Q: What does r²SCAN+D4 give for the (311) surface of CaF2 (space group Fm-3m) (6.5 Å film)?
A: The ionization potential is 8.36 eV.
In experiments on CaF2 (Fm-3m), the ionisation energy is 11.96 eV (printed as work function, Fermi energy plus half the gap).

Q: What does DFT-r2SCAN give for Ti<sub>4</sub>SiC<sub>2</sub>S (space group Amm2)?
A: The DOS within ~0.4 eV of E<sub>F</sub> is 0.358 states/eV per atom.

Q: What does PET-MAD-S 1.6 (machine-learned potential) give for the Ti<sub>4</sub>Al<sub>3</sub>(0001) surface (space group P6<sub>3</sub>/m) (d<sub>slab</sub> = 4.5 Å)?
A: The surface formation energy is 1.80 J/m2.

Task: estimate the DSH result for Ca<sub>3</sub>Al<sub>2</sub>P<sub>4</sub> (space group C2/c).
Answer: computed largest spacing between adjacent energy levels near the Fermi level 2.155 eV and computed E<sub>gap</sub> (HOMO-LUMO) 2.155 eV